Task: estimate the ωB97M(2)//PBE0-D3(BJ) result for the gas-phase reaction SiCl4 + NH3 → SiCl3(NH2) + HCl (remark: not checked against measurements; the barrier from the reactants' complex may be much higher).
Answer: Δ‡H (one step, 298 K, from separated reactants) 75.6 kJ mol⁻¹

Q: What does PBE0-D3(BJ) give for the gas-phase reaction SiF3(NiPr2) → SiF3(NHiPr) + propene (remark: not checked against measurements)?
A: The ΔH‡ (298 K), one step is 278.5 kJ mol⁻¹ and the ΔS^‡ for one step at 298 K, 1 bar is 6 J/(mol K).

Q: What does ωB97M-V//PBE0-D3(BJ) give for the gas-phase reaction Ru(EtCp)Et(CO)2 + H2 → Ru(EtCp)H(CO)2 + C2H6 (remark: not checked against measurements; oxidative addition wasn't searched)?
A: The Δ‡H (one step, 298 K, from separated reactants) is 200.3 kJ mol⁻¹, the one-step Gibbs activation energy at 298 K and 1 bar with respect to the free reactants is 232 kJ mol⁻¹, the one-step Gibbs activation energy at 500 K and 1 bar with respect to the free reactants is 256 kJ mol⁻¹ and the one-step Gibbs activation energy at 700 K and 1 bar with respect to the free reactants is 280 kJ mol⁻¹.

Task: estimate the ωB97M-V//PBE0-D3(BJ) result for the gas-phase reaction ZnMe(NEt2) → ZnMe(NHEt) + C2H4 (remark: not checked against measurements).
Answer: ΔH‡ (298 K), one step 267.5 kJ mol⁻¹, Gibbs activation energy of the one-step reaction at 298 K and 1 bar 265 kJ mol⁻¹, Gibbs activation energy of the one-step reaction at 500 K and 1 bar 263 kJ mol⁻¹ and Gibbs activation energy of the one-step reaction at 700 K and 1 bar 262 kJ mol⁻¹

Q: What does ωB97M(2)//PBE0-D3(BJ) give for the gas-phase reaction Mo(NtBu)2(NMe2)2 + H2 → Mo(NtBu)2H(NMe2) + HNMe2 (remark: not checked against measurements)?
A: The Δ‡H (one step, 298 K, from separated reactants) is 119.3 kJ mol⁻¹.

Task: estimate the ωB97M-V//ωB97X-D3(BJ) result for the gas-phase silylation Rh(acac)3 + SiH4 → Rh(SiH3)(acac)2 + Hacac (Hacac: acetylacetone (enol), acac: acetylacetonate) (remark: not checked against measurements; part of the path wasn't followed, so the barrier may be higher).
Answer: 298 K activation enthalpy for the singlet channel measured from the separated-reactant asymptote 121.7 kJ mol⁻¹

Task: estimate the rev-vdW-DF2//PBE0-D3(BJ) result for the gas-phase reaction Al(EtCp) → AlH + cyclo[C(CHCH3)CHCHCHCH] (remark: the same calculation in ωB97M-V missed its lab check on main-group barriers; the saddle lies below the separated products).
Answer: enthalpy of activation at 298 K for a single step 181.4 kJ mol⁻¹

Task: estimate the r²SCAN-D4//PBE0-D3(BJ) result for the gas-phase reaction Nb(OtBu)5 + NH3 → Nb(NH2)(OtBu)4 + tBuOH (remark: not checked against measurements; the saddle lies below the separated products; the barrier from the reactants' complex may be much higher).
Answer: Δ‡H (one step, 298 K, from separated reactants) 12.5 kJ mol⁻¹

Task: estimate the CCSD(T)//PBE0-D3(BJ) result for the gas-phase reaction P(OtBu)3 + NH3 → P(NH2)(OtBu)2 + tBuOH (remark: not checked against measurements; the barrier from the reactants' complex may be much higher).
Answer: Δ‡H (one step, 298 K, from separated reactants) 156.7 kJ mol⁻¹

Q: What does PBE0-D3(BJ) give for the gas-phase reaction Y(OiPr)3 → Y(OH)(OiPr)2 + propene (remark: not checked against measurements)?
A: The ΔH‡ (298 K), one step is 271.4 kJ mol⁻¹ and the ΔS^‡ for one step at 298 K, 1 bar is -4 J/(mol K).

Task: estimate the r²SCAN-D4//PBE0-D3(BJ) result for the gas-phase reaction SiHCl3 + H2O → SiHCl2(OH) + HCl (remark: not checked against measurements; the barrier from the reactants' complex may be much higher).
Answer: Δ‡H (one step, 298 K, from separated reactants) 60.7 kJ mol⁻¹

Task: estimate the PBE0-D3(BJ)//ωB97X-D3(BJ) result for IrF₆ + HN(CH₃)₂ → Ir(N(CH₃)₂)F₅ + HF (protonolysis, gas phase) (remark: the same calculation in ωB97M-V missed its lab check on activation energies; strong spin-orbit coupling is left out).
Answer: transition-state enthalpy relative to the free reactants at 298 K for the quartet pathway 27.0 kJ mol⁻¹

Task: estimate the ωB97M-V//PBE0-D3(BJ) result for the gas-phase reaction B(vinyl)Cl2 → BHCl2 + C2H2 (remark: not checked against measurements).
Answer: ΔH‡ (298 K), one step 245.1 kJ mol⁻¹, Gibbs activation energy of the one-step reaction at 298 K and 1 bar 247 kJ mol⁻¹, Gibbs activation energy of the one-step reaction at 500 K and 1 bar 247 kJ mol⁻¹ and Gibbs activation energy of the one-step reaction at 700 K and 1 bar 247 kJ mol⁻¹

Q: What does CCSD(T)//PBE0-D3(BJ) give for the gas-phase reaction BEt3 + NH3 → BEt2(NH2) + C2H6 (remark: not checked against measurements; the barrier from the reactants' complex may be much higher)?
A: The Δ‡H (one step, 298 K, from separated reactants) is 91.7 kJ mol⁻¹.

Q: What does CCSD(T)//ωB97X-D3(BJ) give for the gas-phase conversion of Ga(C₂H₅)₃ to Ga(C₂H₅)₂Cl via protonolysis by HCl with release of C₂H₆ (remark: the same calculation in ωB97M-V missed its lab check on activation energies; its basis overbinds saddles with such heavy atoms, so the barrier is probably too low)?
A: The 298 K activation enthalpy for the singlet channel measured from the separated-reactant asymptote is 12.3 kJ mol⁻¹.

Q: What does PW6B95-D3(BJ)//ωB97X-D3(BJ) give for the gas-phase conversion of TaF₅ to TaF₄I via protonolysis by HI with release of HF (remark: the same calculation in ωB97M-V missed its lab check on activation energies; the saddle lies below the separated products)?
A: The 298 K activation enthalpy for the singlet channel measured from the separated-reactant asymptote is 35.6 kJ mol⁻¹.

Q: What does CCSD(T)//ωB97X-D3(BJ) give for the gas-phase oxidative addition RhCl(CO)2 + CH3OH → RhH(CH3O)Cl(CO)2 (remark: the same calculation in ωB97M-V missed its lab check on activation energies; its basis overbinds saddles with such heavy atoms, so the barrier is probably too low)?
A: The 298 K activation enthalpy for the singlet channel measured from the separated-reactant asymptote is 65.2 kJ mol⁻¹.

Q: What does ωB97M(2)//PBE0-D3(BJ) give for the gas-phase reaction SiMe2(OMe)2 + HF → SiMeF(OMe)2 + CH4 (remark: not checked against measurements; the barrier from the reactants' complex may be much higher)?
A: The Δ‡H (one step, 298 K, from separated reactants) is 134.6 kJ mol⁻¹.

Task: estimate the ωB97M-V result for the gas-phase reaction Se(vinyl)2 → SeH(vinyl) + C2H2 (remark: not checked against measurements).
Answer: ΔH‡ (298 K), one step 331.3 kJ mol⁻¹, Gibbs activation energy of the one-step reaction at 298 K and 1 bar 328 kJ mol⁻¹, Gibbs activation energy of the one-step reaction at 500 K and 1 bar 326 kJ mol⁻¹, Gibbs activation energy of the one-step reaction at 700 K and 1 bar 324 kJ mol⁻¹ and ΔS^‡ for one step at 298 K, 1 bar 11 J/(mol K)

Task: estimate the r²SCAN-D4//PBE0-D3(BJ) result for the gas-phase reaction Hf(vinyl)Cl3 → HfHCl3 + C2H2 (remark: not checked against measurements; the saddle lies below the separated products).
Answer: ΔH‡ (298 K), one step 178.1 kJ mol⁻¹

Q: What does RPBE//PBE0-D3(BJ) give for the gas-phase reaction Sc(MeCp)3 → Sc(cyclo[C(CH2)CHCHCHCH])(MeCp) + cyclo[C(CH3)CHCH2CHCH] (remark: the same calculation in ωB97M-V missed its lab check on main-group barriers; a bond opens before this saddle, over an unknown barrier)?
A: The enthalpy of activation at 298 K for a single step is 143.8 kJ mol⁻¹.

Task: estimate the PW6B95-D3(BJ)//ωB97X-D3(BJ) result for the gas-phase abstraction Pt(MeCp)(CH3)3 + NH2 → Pt(cyclo[C(CH2)CHCHCHCH])(CH3)3 + NH3 (remark: the same calculation in ωB97M-V missed its lab check on activation energies).
Answer: 298 K activation enthalpy for the doublet channel measured from the separated-reactant asymptote 16.8 kJ mol⁻¹

Task: estimate the PW6B95-D3(BJ)//ωB97X-D3(BJ) result for gas-phase silyl group transfer between MoF₆ and Si₂H₆ producing Mo(SiH₃)F₅ and SiH₃F (remark: not checked against measurements).
Answer: 298 K activation enthalpy for the singlet channel measured from the separated-reactant asymptote 143.5 kJ mol⁻¹

Task: estimate the r²SCAN-D4//PBE0-D3(BJ) result for the gas-phase reaction P(NMe2)3 → PH(NMe2)2 + MeN=CH2 (remark: not checked against measurements).
Answer: ΔH‡ (298 K), one step 241.5 kJ mol⁻¹